First-principles data

When a surface Zr atom (bonded to 5 O, and to O of the adsorbate; 1.1 Å below the adsorbate-free surface's top heavy atom) beside intact adsorbed EtCOOH on bare monoclinic ZrO2(-111) (coverage 0.75 per nm²) is calculated with r2SCAN+rVV10 (remark: at best metastable, as a reacted form is lower; a bond of the surface opens), the shortest bond length Zr-O is 2.06 Å, the longest bond length Zr-O is 2.25 Å and the bond length Zr-O (to the adsorbate) is 2.05 Å.